With DFT-LDA, we obtain for a parallel bilayer of H-WTe2 on PtS2 midway between AbC AbA and AbC BcB stacking (sites lettered from the bottom, anions in capitals, strained to a common lattice) (remark: not checked against measurements) an energy relative to AbC AbA stacking of 14.66 meV per unit cell, an interlayer spacing between the facing atomic planes of 3.167 Å and an electrostatic potential step (vacuum above minus below) of 360.1 mV.